Computed values

amorphous phase of InGaZnO4 (270 K/ps quench), Ga atom (neighbours O at 1.79, 1.83, 1.85 and 1.99 Å; nearest metal Ga at 2.72 Å; 3.15 Å from the defect) at an O vacancy (charge +2; the missing O was bonded to 2 In and 1 Ga; nearest metals In at 2.6 Å, In at 2.6 Å, Zn at 2.8 Å, In at 2.9 Å and Ga at 3.1 Å) | HSE06 on r2SCAN geometries (remark: such values missed their lab check; a learned potential made the glass) | C_Q(⁷¹Ga): 28.9 MHz | η_Q: 0.37